Computed values

We ran r2SCAN on Hf₂IrPd [Fm3̄m] and found that its enthalpy of formation is -0.83 eV/atom.